DFT (r2SCAN) run on La4Zr3O12 (space group P-1, no. 2) finished: splitting of the top two valence bands = 0.01 eV
r²SCAN+rVV10 run on HfCl4 (space group C2/c, no. 15) finished: splitting of the top two valence bands = 0.00 eV
r²SCAN+rVV10 run on NaInBr4 (space group P212121) finished: splitting of the top two valence bands = 0.00 eV
r²SCAN+rVV10 run on wurtzite AlSb (space group P63mc) finished: splitting of the top two valence bands = 0.00 eV
DFT (r2SCAN) run on CaZnOS (space group Pnma, no. 62) finished: splitting of the top two valence bands = 0.13 eV
DFT (r2SCAN) run on NH4Sb4F13 (space group I-4, no. 82) finished: splitting of the top two valence bands = 0.17 eV
r²SCAN+rVV10 run on Rb3TbSb2Te6 (space group C2/m, no. 12) finished: splitting of the top two valence bands = 0.20 eV
r²SCAN+rVV10 run on BaSrAg2Sb2 (space group P-3m1, no. 164) finished: splitting of the top two valence bands = 0.00 eV
r²SCAN+rVV10 run on tetradymite-type Bi2Te2Se (space group R-3m, no. 166) finished: splitting of the top two valence bands = 0.81 eV
DFT (r2SCAN) run on Li4BiRhO6 (space group C2, no. 5) finished: splitting of the top two valence bands = 0.03 eV
DFT (r2SCAN) run on BaHf(AsO4)2 (space group C2/m) finished: splitting of the top two valence bands = 0.03 eV
r²SCAN+rVV10 run on Cs5TlBr6 (space group C2/m) finished: splitting of the top two valence bands = 0.49 eV
r²SCAN+rVV10 run on MgAl2Cl8 (space group C2/c, no. 15) finished: splitting of the top two valence bands = 0.00 eV
r²SCAN+rVV10 run on Cs2TeO3 (space group P321) finished: splitting of the top two valence bands = 0.00 eV
r²SCAN+rVV10 run on C15H12FN3O2 (space group P-1, no. 2) finished: splitting of the top two valence bands = 0.09 eV
DFT (r2SCAN) run on Na2HgF4 (space group I4_1/amd, no. 141) finished: splitting of the top two valence bands = 0.00 eV
r²SCAN+rVV10 run on K5AtCl4 (space group R-3m) finished: splitting of the top two valence bands = 0.00 eV
r²SCAN+rVV10 run on RbLiSiAs2 (space group C2/m, no. 12) finished: splitting of the top two valence bands = 0.50 eV
r²SCAN+rVV10 run on FrRbI2 (space group R-3m) finished: splitting of the top two valence bands = 0.00 eV
r²SCAN+rVV10 run on Sr4BiPO (space group I4mm, no. 107) finished: splitting of the top two valence bands = 0.00 eV
r²SCAN+rVV10 run on K3Tl2Br5 (space group C2/m, no. 12) finished: splitting of the top two valence bands = 0.07 eV
DFT (r2SCAN) run on Y3CuSnS7 (space group P6_3, no. 173) finished: splitting of the top two valence bands = 0.00 eV
DFT (r2SCAN) run on Cs2TlPaF8 (space group I-4m2, no. 119) finished: splitting of the top two valence bands = 0.72 eV
r²SCAN+rVV10 run on BaSnTe2 (space group P21/c) finished: splitting of the top two valence bands = 0.00 eV
r²SCAN+rVV10 run on C4H4ClCuN2S (space group P-1, no. 2) finished: splitting of the top two valence bands = 0.00 eV
DFT (r2SCAN) run on AgHgPO4 (space group Fdd2, no. 43) finished: splitting of the top two valence bands = 0.18 eV
r²SCAN+rVV10 run on TlAgB2Cl8 (space group R-3, no. 148) finished: splitting of the top two valence bands = 0.04 eV
r²SCAN+rVV10 run on HgBrCl (space group P21/m) finished: splitting of the top two valence bands = 0.23 eV
r²SCAN+rVV10 run on CsLiSe (space group P4/nmm, no. 129) finished: splitting of the top two valence bands = 0.00 eV
r²SCAN+rVV10 run on K2CeI6 (space group R-3, no. 148) finished: splitting of the top two valence bands = 0.00 eV
r²SCAN+U+rVV10 run on C4H6K2MoO11 (space group P2_1, no. 4) finished: splitting of the top two valence bands = 0.00 eV
DFT (r2SCAN) run on BaY2GeN4 (space group Cmcm, no. 63) finished: splitting of the top two valence bands = 0.00 eV